Computed values

crystal & space group & system & theory & result & observed \\
\hline
B3 BeS & - & - & LDA & average volume per atom 13.8 Å³/atom & - \\
ordered Sn$_{0.5}$Si$_{0.5}$O$_2$ & P2, #3 & uniaxial strain ε = -2% along [010] & r²SCAN & lattice parameter a 5.774 angstrom; unit-cell parameter b 5.158 angstrom; c-axis lattice parameter 8.413 angstrom; density ρ 4.232 g cm⁻³; nearest-neighbor distance averaged over all atoms 1.713 angstrom; shortest Si nearest-neighbour distance 1.616 angstrom & - \\
InGaO3 & R32 & -2.25% biaxial strain in the (0001) plane & HSE06@PBE & calculated minimum direct band gap 3.166 eV & unstrained InGaO3 (β-Ga2O3 type, C2/m): band gap = 3.3 eV (approximate) \\
Hg2ZnN2 & I4/mmm & - & PET-MAD-S 1.6 (machine-learned potential) & average volume per atom 15.2 Å³/atom & - \\
In2Ga2As3Sb & Pm & - & PET-MAD-S 1.6 (machine-learned potential) & enthalpy of formation -0.31 eV/atom & - \\
Ni$_2$Pt$_3$Fe$_5$ & P4/mmm, #123 & at 10 GPa & PBEsol & lattice parameter a 2.591 angstrom; c-axis lattice parameter 17.76 angstrom; density ρ 13.68 g cm⁻³; nearest-neighbor distance averaged over all atoms 2.505 angstrom; shortest Fe nearest-neighbour distance 2.448 angstrom; distance from iron to the furthest atom in its first coordination sphere 2.623 angstrom & - \\
PbSnF2Br2 & P4mm & - & PBE & calculated minimum direct band gap 2.276 eV & - \\
ScLaCO & R3m, #160 & - & MACE-MPA-0 (machine-learned potential) & B$_0$ 112 GPa & - \\